Computed values

- O vacancy near the interface of amorphous Al2O3 on single-layer MoS2, 3-coordinated site (all Al) in amorphous Al2O3, 3.7 Å away from interface 1: HSE06+D3(BJ) (remark: one site in one model; one charge is only metastable; not converged with the cell's size; this method missed its lab check; includes rebonding) vertical 0 → +1 transition level above the valence band maximum of monolayer MoS2 0.51 eV, lattice relaxation energy following the vertical 0 → +1 transition 1.99 eV, ΔQ (+1/0) 8.8 amu^½ Å
- product complex (PC) for the silylation InF3(g) + SiHCl3(g) → In(SiCl3)F2(g) + HF(g), singlet spin state: ωB97M-V//ωB97X-D3(BJ) (remark: not checked against measurements) 298 K enthalpy referenced to the isolated reactants -60.5 kJ/mol
- RuO4 adsorbed on Ge(100)-(2×1), with one H on each dimer atom, coverage 0.78 per nm², intact: r2SCAN+rVV10 (remark: the gap nearly closes, so it's sensitive to the cell and method; at best metastable, as a reacted form is lower in r2SCAN+rVV10) shortest adsorbate-surface Ru(ads)···Ge(surf) contact (non-bonded) 3.81 Å, largest change in ruthenium-oxygen bond length on adsorption 0.022 Å
- a-SiO2 terminated by OH at an areal density of 4.1 nm⁻², band of the antisymmetric C-H stretch of CH2 bonded to two C (mixed with the antisymmetric C-H stretch of CH2 bonded to C and Si; antisymmetric C-H stretch of CH3 bonded to C; one mode per cell) at the reacting site after the step O-H* + O-Si(nPr)Cl2* → (O)2Si(nPr)Cl* + HCl (earlier: Si(nPr)Cl3 binds at O-H and loses Cl as HCl), cell area 1.5 nm²: r2SCAN+rVV10 (remark: one small patch, and a learned potential made the glass; the product may have lower forms) mean bond length ⟨r⟩ of the stretching bonds 1.095 Å, Cartesian interatomic force constant along the bond 29.3 eV/Å², proportion of the band due to the named motion 59 %
- cleavage of the Al–N bond by aqueous F⁻ in the AlCl2(H2O)-NHAl(OH)2(H2O) cluster model of AlN, 1 M etchant, 3 more waters treated explicitly, bond from the metal to the incoming group forms first: PBE0-D3(BJ)/SMD//B3LYP-D4 (remark: this method missed its lab check; the metal has fewer neighbors than in many solids, so may react far more easily than its film; the metal may hold too few waters; ωB97M-V's barriers on metals are below measured ones; forms with a further bridge, which can be much lower, were left out) Δ‡G at 25 °C (greatest increase from the reactants or any preceding local minimum) 49.7 kJ/mol, common logarithm of the transition-state theory (TST) rate per bond per second in 1 molar etchant at 25 °C 4.1
- single Ir adatom at an A step (with a square microfacet) of Ag(111): r2SCAN+rVV10 (remark: this method missed its lab check on metal adatoms; one such structure, met by chance) E_ads relative to the isolated atom, incorporated or surface-restructured configuration -5.289 eV
- β-Si3N4(0001) surface with 6.0 NH2/nm² and 6.0 NH/nm², reaction N-SiH2(SiH3)* + NH3 → N-SiH2(NH2)* + SiH4 (co-reactant's ligand exchange; following N-H* + Si3H8 → N-SiH2(SiH3)* + SiH4; the grafted Si is bonded to one NH of the surface), 1.50 nm² supercell: r2SCAN+rVV10 top of the slab's occupied states referenced to vacuum before the step -4.61 eV, vacuum-referenced LUMO level of the slab prior to the reaction -0.72 eV, change in the slab's outward dipole per supercell on going from the initial surface to the saddle point -0.43 e Å, Hirshfeld (stockholder) charge of the reacting N atom in the transition structure -0.15 e
- gaseous MoCl5, name: molybdenum pentachloride: G0W0@ωB97X-D3(BJ)//ωB97X-D3(BJ) (remark: not checked against measurements) binding energy of occupied level 13, counted from the highest, with levels of like energy grouped 24.8 eV, binding energy of occupied level 14, counted from the highest, with levels of like energy grouped 25.5 eV, binding energy of occupied level 15, counted from the highest, with levels of like energy grouped 26.2 eV
- fluorinated bixbyite Y2O3(111), with 3.1 bridging F per nm², recoil ejection of O from the surface, kick along the outward normal to the O atom, which has 3 O-Y bonds to the surface and lies 0.55 Å below the highest atom, 1.94 nm² cell at 0 K: r2SCAN molecular dynamics (remark: not checked against measurements) outward E_kin of O after escape (estimate for 10.79 eV recoil) 0.45 eV, outward E_kin of O after escape (estimate for 13.78 eV recoil) 3.59 eV
- M-phase (P21/c) ZrO2 (-111) film with 6 layers of metal ions and vacuum on both sides, with 2 H2O taken up on each face, doped with 1 La for Zr and 1 interstitial H per 44 Å² cell, dopants in the second cation layer: r2SCAN+rVV10 (remark: not checked against measurements) dissolution energy of hexagonal La2O3 together with H2O (displaced host cations form monoclinic ZrO2) 0.668 eV per La
- ferroelectric lithium tantalate in R3c, #161, tungsten in an interstitial position: DD-RSH-CAM (remark: a lower state may be missing; spin-orbit coupling matters here, and is left out; less sure for a partly filled d or f shell; the guest may have taken a host atom's site; this method missed its lab check) trap level Et − Ev (2+/0) 5.30 eV, trap depth Ec − Et (2+/0) 1.24 eV
- β-gallium oxide, molybdenum atom occupying a gallium lattice site, Ga(tetrahedral) site, defect charge +1, total spin moment 2 μB, carrier scattering neglected, nd = 1e20 cm⁻³, isotropic average: HSE06 (partly with r2SCAN force constants) + T-matrix and Boltzmann transport (remark: the same calculation in r2SCAN missed its lab check on dopants that give free carriers; leaves out scattering by the defect's spin or reorientation) lattice thermal conductivity at 300 K with defect scattering from the mass difference only 16.0 W/mK
- an N vacancy with added 2 H near the interface of Si2N2O on Si(001), 0.2 Å into the Si from interface 1: hybrid DFT (HSE06) (remark: one site in one model; not checked against measurements) binding energy (positive if bound) relative to 2 separate atoms of interstitial H 4.5 Å into the amorphous Si2N2O (Fermi level at the CBM of Si) -0.27 eV
- wurtzite gallium nitride in P63mc, #186, silicon atom occupying a gallium lattice site complexed with a lithium atom occupying a gallium lattice site, charge 0, spin 1/2, about Cs symmetry, nucleus: Si with 4 N at 1.73 to 1.79 Å, part of the defect, 5.13 Å from the atom with the most spin: r2SCAN on HSE06 geometries local spin population from Voronoi analysis 0.000 electrons
- amorphous Ga-Zn oxide (Ga:Zn = 2:1), Zn atom (bonded to 4 O; 3.55 Å from the defect) at interstitial H (charge -1; as a hydroxyl; nearest metals Ga at 2.4 Å, Ga at 2.6 Å, Ga at 2.9 Å, Zn at 3.0 Å and Ga at 3.1 Å): DFT (r2SCAN) (remark: such values missed their lab check; a learned potential made the glass; metals trap two of the electrons) ⁶⁷Zn C_Q 12.5 MHz, EFG asymmetry parameter η 0.54
- dissociation of adsorbed SiH3CH3 into adsorbed SiH2CH3 and H on the Si-terminated C54-TiSi2(111) surface precovered with 1.7 C6H6/nm², surface cell area 1.82 nm²: harmonic transition-state theory on optB88-vdW//rev-vdW-DF2 (remark: the same calculation in rev-vdW-DF2 missed its lab check on clean surfaces' barriers; an adsorbed state may be short-lived) log10(kf/s⁻¹) at 200 °C 11.8, log10(kf/s⁻¹) at 300 °C 11.9, log10(kf/s⁻¹) at 400 °C 12.0
- bare MnO(100), reaction Mn* + NbF5(g) → [1 Nb in Mn's place, with 3 F adsorbed]* + MnF2(g) at a top Mn atom (originally bonded to 5 O), 1.35 nm² cell: rev-vdW-DF2//r2SCAN+rVV10 (remark: not checked against measurements) reaction energy for the conversion step -0.41 eV
- cleavage of the In–N bond by H3PO4 in water for the InCl2(H2O)-NHIn(OH)2(H2O) cluster model of InN, 1 M etchant, 3 more waters treated explicitly, bond from the metal to the incoming group forms first: ωB97M-V/C-PCM//B3LYP-D4 (remark: this method missed its lab check; includes the metal's uptake of water; the metal may hold too few waters; forms with a further bridge, which can be much lower, were left out) ΔG of the product complex vs. separated reactants (25 °C) -109.0 kJ/mol
- otherwise passivated Si(001)-(2×1):H surface, reaction PCl3(g) → PCl2* + Cl* (dissociative adsorption) at the two atoms of one dimer (bare Si and bare Si), 2.36 nm² supercell: HSE06-D3(BJ)//r2SCAN+rVV10 (remark: its k-points omit Γ, so the gap may be too wide) calculated energy gap of the unreacted thin slab including surface states 1.56 eV, top of the slab's occupied states referenced to vacuum before the step -5.34 eV, vacuum-referenced LUMO level of the slab prior to the reaction -3.78 eV
- NiSi2/Zn0.67Mg0.33O/NiSi2 stack in short circuit ((0001)-oriented wurtzite film, Si-terminated (111) electrodes), 8 cation planes thick, ordered alloy with zigzag chains of the rarer cation, fluorite-type NiSi2 strained to fit the film, abrupt single-domain model, at the interface that the polarization points toward: r2SCAN+rVV10 (remark: not checked against measurements; the film reconstructed here) Mg(film)–Si(electrode) contacts per unit interface area 4.9 per nm², minimum Mg(film)–Si(electrode) interatomic distance d_min 2.61 Å, average length of interfacial contacts between Mg atoms of the film and Si atoms of the electrode 2.77 Å, Zn(film)–Ni(electrode) contacts per unit interface area 2.4 per nm², minimum Zn(film)–Ni(electrode) interatomic distance d_min 2.66 Å, average length of interfacial contacts between Zn atoms of the film and Ni atoms of the electrode 2.74 Å
- clean ZrN(100), etch step CH3F(g) → CH3 (on 1 Zr) + F (on 1 Zr) (CH3F breaking its C-F bond), 1.36 nm² surface cell: r2SCAN+rVV10 (remark: not checked against measurements) intrinsic barrier from the adsorbed state 0.43 eV, ETS − E_separated reactants -0.13 eV, reverse activation energy 3.42 eV
- gaseous GeCl3(NiPr2), name: trichloro(diisopropylamino)germane: binary-encounter-Bethe (BEB) theory on G0W0 levels//ωB97X-D3(BJ) (remark: not checked against measurements) total cross section for ionization by electron impact at 70 eV 32.6 Å², total cross section for ionization by electron impact at 100 eV 31.4 Å², total cross section for ionization by electron impact at 200 eV 24.5 Å², total cross section for ionization by electron impact at 500 eV 14.1 Å², total cross section for ionization by electron impact at 1000 eV 8.51 Å²
- Hf0.5Zr0.5O2 in the orthorhombic Pbcn structure with 12.5% Sc and 6.25% Mo substitution on the cation sublattice, 0 GPa, Hf13Zr13Sc4Mo2O64 quasirandom supercell, single configuration: r2SCAN+rVV10 ECN(Sc) 5.7, average bond length of Sc 2.101 Å, ECN(Hf) 5.7, average bond length of Hf 2.074 Å, ECN(Zr) 5.7, average bond length of Zr 2.091 Å
- zincblende gallium arsenide, silver atom occupying a gallium lattice site, charge -2, atom: As with 3 Ga at 2.40 Å and 1 Ag at 2.51 Å, 2.5 Å from the defect: r2SCAN ΔSCF (remark: such values missed their lab check; one k-point can split like atoms by about 0.3 eV) As 3d core-level shift relative to the perfect crystal -0.99 eV, initial-state component of the arsenic 3d XPS chemical shift, referenced to the defect-free host -1.00 eV, screening contribution to the As 3d binding-energy shift with respect to the pristine crystal 0.01 eV
- the reaction Mo(CH2CHCH2)Cp(CO)2* → Mo(CH2CCH2)Cp(CO)2* + H* on Mo(111): harmonic transition-state theory on r2SCAN+rVV10//rev-vdW-DF2 (remark: the same calculation in rev-vdW-DF2 missed its lab check on barriers; the barrier may be far too high, as the path may not begin at the reactant's lowest pose) log10(kf/s⁻¹) at 200 °C 3.7, log10(kf/s⁻¹) at 300 °C 5.4, log10(kf/s⁻¹) at 400 °C 6.7, log10 kb (s⁻¹ per site, unit coverages) at 300 °C -0.3, log10 of the reactive sticking coefficient at 300 °C 0.0
- ordered Mg0.25Zn0.75Se in P-43m, #215, germanium atom occupying a magnesium lattice site, atomically ordered alloy: DFT (r2SCAN) N_unpaired (q = +2) 0.0, N_unpaired (q = +1) 1, N_unpaired (q = 0) 0.0, Ge local moment for q = +1 (PAW sphere) 0.17 μ_B
- TaC in Fm-3m, Sn migration by the vacancy mechanism, on C's site, paired with a vacancy of C: RPBE on r2SCAN geometries (remark: the same calculation in r2SCAN missed its lab check) extrinsic diffusion activation energy (fixed vacancy concentration) 2.84 eV
- baddeleyite-type hafnium oxide, copper in an interstitial position complexed with a carbon atom occupying an oxygen lattice site, charge -1, on the O site with 4 Hf at 2.14 to 2.25 Å, atom: Cu with 3 O at 1.90 to 2.44 Å, 1 C at 1.92 Å and 5 Hf at 2.57 to 2.81 Å, part of the defect: r2SCAN ΔSCF (remark: such values missed their lab check, which had only other elements) Cu 2p BE shift referenced to the copper-on-hafnium defect with charge -3 2.90 eV, Cu 2p initial-state CLS vs. Cu_Hf (q = -3) 3.72 eV, final-state contribution to the Cu 2p core-level shift relative to Cu on the Hf site in charge state -3 -0.82 eV
- gaseous BMe2(dmae)⁺, doublet, in loosely held pieces, cation of: (2-dimethylaminoethoxy)dimethylborane: ωB97X-D3(BJ) B Hirshfeld charge 0.26 e, Hirshfeld spin population ρ_spin(B) 0.02
- a-InGaZnO (In:Ga:Zn = 3:2:1), O atom (bonded to 2 Ga and 1 Zn; 1.86 Å from the defect) at interstitial H (charge +1; as a hydroxyl; nearest metals Zn at 2.4 Å, In at 2.5 Å, Zn at 2.5 Å, Ga at 2.6 Å and Zn at 2.7 Å): HSE06 on r2SCAN geometries (remark: such values missed their lab check; a learned potential made the glass) ¹⁷O quadrupole coupling constant (C_Q) 4.36 MHz
- reaction Co(Me-amd)2* → Co(Me-amd)* + Me-amd* on Co/Si-terminated CoSi(100) precovered with 14.1 Si per nm², 1.56 nm² cell, Me-amd: N,N'-dimethylacetamidinate: rev-vdW-DF2 (remark: the barrier may be far too high, as the path may not begin at the reactant's lowest pose; the surface itself rearranges; the saddle is mainly another motion than the bond's breaking; DFT didn't follow the whole path) Co-N bond length in the transition state (breaking bond) 2.01 Å, imaginary frequency of the transition state (magnitude, rigid slab) 97 cm^-1, net Bader charge of the adsorbate at the transition state -2.21 e, zero-point energy correction to the forward activation energy -0.07 eV
- uncovered (110) surface of TiO2 with the rutile structure, ordered monolayer of the phosphonic acid C11H26NO3P (R-PO(OH)2 → RPO3H* + H*, R = 11-aminoundecyl, H* on a surface anion): optB88-vdW on rev-vdW-DF2 geometries (remark: not checked against measurements; sensitive to the slab's thickness; a small difference, which magnifies errors; at one density or more, not every molecule is bonded to the surface; at one density or more, protons moved, so the layer isn't quite the equation's product) incremental reaction energy per added molecule (3.49 → 5.23 nm⁻², negative if exothermic) -2.4 eV